Simulation summary

| crystal | symmetry | functional | bulk modulus [GPa] |
|---|---|---|---|
| W5TiNi2 | P-4m2 | PET-OMat-S (machine-learned potential) | 248 |
| AuBi | P6_3/mmc | PET-OMat-S (machine-learned potential) | 72 |
| BaAl2Ti2O8 | P-3 | SevenNet-l3i5 (machine-learned potential) | 67 |
| Zr4Mo3 | C2/m | PET-OMat-S (machine-learned potential) | 126 |